Computed values

orthorhombic Fe3Li5O8 (C222) (double counting: following, bands: pbesol, kelvin: 600) was studied in PBEsol+DMFT at 600 K, paramagnetic, where its largest long-lived local moment along one axis in paramagnetic DMFT equals 4.59 μ_B and its largest equal-time local moment ⟨m_z²⟩^(1/2) from dynamical mean-field theory (DMFT) equals 4.63 μ_B.

Within PBEsol+DMFT at 600 K with a fixed double counting, paramagnetic, Ca3Co3Fe2O12 (Ia-3d) (double counting: fixed, kelvin: 600) is found to have a largest long-lived local moment along one axis in paramagnetic DMFT of 3.08 μ_B and a largest equal-time local moment ⟨m_z²⟩^(1/2) from dynamical mean-field theory (DMFT) of 3.33 μ_B.

pyrochlore V2Lu2O7 (double counting: following, bands: r2scan, kelvin: 600) was studied in r²SCAN+DMFT at 600 K, paramagnetic, where its largest long-lived local moment along one axis in paramagnetic DMFT equals 0.98 μ_B and its largest equal-time local moment ⟨m_z²⟩^(1/2) from dynamical mean-field theory (DMFT) equals 1.51 μ_B.

Within PBEsol+DMFT at 600 K, paramagnetic, monoclinic VB2O4 (C2/c) (double counting: following, bands: pbesol, kelvin: 600) is found to have a largest long-lived local moment along one axis in paramagnetic DMFT of 2.93 μ_B and a largest equal-time local moment ⟨m_z²⟩^(1/2) from dynamical mean-field theory (DMFT) of 3.00 μ_B.

rhombohedral AlMoB2O6 (R-3) (double counting: following, bands: r2scan, kelvin: 600) was studied in r²SCAN+DMFT at 600 K, paramagnetic, where its largest long-lived local moment along one axis in paramagnetic DMFT equals 2.90 μ_B and its largest equal-time local moment ⟨m_z²⟩^(1/2) from dynamical mean-field theory (DMFT) equals 3.02 μ_B.

orthorhombic V2O3 (Pbcn) (double counting: following, kelvin: 600) was studied in r²SCAN+DMFT at 600 K, paramagnetic, where its largest long-lived local moment along one axis in paramagnetic DMFT equals 1.92 μ_B and its largest equal-time local moment ⟨m_z²⟩^(1/2) from dynamical mean-field theory (DMFT) equals 2.14 μ_B.

Within PBEsol+DMFT at 600 K, paramagnetic, santarosaite (CuB2O4) (double counting: following, bands: pbesol, kelvin: 600) is found to have a largest long-lived local moment along one axis in paramagnetic DMFT of 0.88 μ_B and a largest equal-time local moment ⟨m_z²⟩^(1/2) from dynamical mean-field theory (DMFT) of 0.95 μ_B.

Cu8GeSi3O16 (P-4m2) (double counting: following, bands: r2scan, kelvin: 600) was studied in r²SCAN+DMFT at 600 K, paramagnetic, where its largest long-lived local moment along one axis in paramagnetic DMFT equals 0.87 μ_B and its largest equal-time local moment ⟨m_z²⟩^(1/2) from dynamical mean-field theory (DMFT) equals 0.94 μ_B.

Within r²SCAN+DMFT at 600 K, paramagnetic, monoclinic AgCaO2 (C2/m) (double counting: following, bands: r2scan, kelvin: 600) is found to have a largest long-lived local moment along one axis in paramagnetic DMFT of 0.57 μ_B and a largest equal-time local moment ⟨m_z²⟩^(1/2) from dynamical mean-field theory (DMFT) of 0.78 μ_B.

rhombohedral VNiCl6 (R3) (double counting: following, kelvin: 600) was studied in PBEsol+DMFT at 600 K, paramagnetic, where its largest long-lived local moment along one axis in paramagnetic DMFT equals 1.80 μ_B.

Within r²SCAN+DMFT at 600 K with a fixed double counting, paramagnetic, trigonal Ru3CrSi2 (P-3m1) (double counting: fixed, bands: r2scan, kelvin: 600) is found to have a largest long-lived local moment along one axis in paramagnetic DMFT of 2.42 μ_B and a largest equal-time local moment ⟨m_z²⟩^(1/2) from dynamical mean-field theory (DMFT) of 2.85 μ_B.

monoclinic Cu2O3 (C2/c) (double counting: following, bands: pbesol, kelvin: 600) was studied in PBEsol+DMFT at 600 K, paramagnetic, where its largest long-lived local moment along one axis in paramagnetic DMFT equals 0.86 μ_B and its largest equal-time local moment ⟨m_z²⟩^(1/2) from dynamical mean-field theory (DMFT) equals 0.94 μ_B.

tetragonal Be2CuO3 (P42/mmc) (double counting: following, bands: pbesol, kelvin: 600) was studied in PBEsol+DMFT at 600 K, paramagnetic, where its largest long-lived local moment along one axis in paramagnetic DMFT equals 0.85 μ_B and its largest equal-time local moment ⟨m_z²⟩^(1/2) from dynamical mean-field theory (DMFT) equals 0.94 μ_B.

Within PBEsol+DMFT at 600 K with a fixed double counting, paramagnetic, orthorhombic NiS2 (Pnnm) (double counting: fixed, kelvin: 600) is found to have a largest long-lived local moment along one axis in paramagnetic DMFT of 0.50 μ_B and a largest equal-time local moment ⟨m_z²⟩^(1/2) from dynamical mean-field theory (DMFT) of 1.13 μ_B.

Within r²SCAN+DMFT at 600 K with no U on the anions, paramagnetic, monoclinic CuAs2O6 (C2/m) (double counting: following, bands: r2scan, kelvin: 600) is found to have a largest long-lived local moment along one axis in paramagnetic DMFT of 0.85 μ_B and a largest equal-time local moment ⟨m_z²⟩^(1/2) from dynamical mean-field theory (DMFT) of 0.93 μ_B.

Al2VSi2O8 (P-3) (double counting: following, bands: r2scan, kelvin: 600) was studied in r²SCAN+DMFT at 600 K, paramagnetic, where its largest long-lived local moment along one axis in paramagnetic DMFT equals 3.00 μ_B and its largest equal-time local moment ⟨m_z²⟩^(1/2) from dynamical mean-field theory (DMFT) equals 3.02 μ_B.

orthorhombic CuSi2O5 (Pmma) (double counting: following, bands: r2scan, kelvin: 600) was studied in r²SCAN+DMFT at 600 K, paramagnetic, where its largest long-lived local moment along one axis in paramagnetic DMFT equals 0.88 μ_B and its largest equal-time local moment ⟨m_z²⟩^(1/2) from dynamical mean-field theory (DMFT) equals 0.94 μ_B.

calcite-type VBO3 (double counting: following, bands: r2scan, kelvin: 600) was studied in r²SCAN+DMFT at 600 K, paramagnetic, where its largest long-lived local moment along one axis in paramagnetic DMFT equals 1.98 μ_B and its largest equal-time local moment ⟨m_z²⟩^(1/2) from dynamical mean-field theory (DMFT) equals 2.15 μ_B.

Within r²SCAN+DMFT at 600 K, paramagnetic, LiMg5Ni2O8 (Immm) (double counting: following, bands: r2scan, kelvin: 600) is found to have a largest long-lived local moment along one axis in paramagnetic DMFT of 1.88 μ_B and a largest equal-time local moment ⟨m_z²⟩^(1/2) from dynamical mean-field theory (DMFT) of 1.91 μ_B.

cubic V2SiO4 (Fd-3m) (double counting: following, bands: r2scan, kelvin: 600) was studied in r²SCAN+DMFT at 600 K with no U on the anions, paramagnetic, where its largest long-lived local moment along one axis in paramagnetic DMFT equals 2.81 μ_B.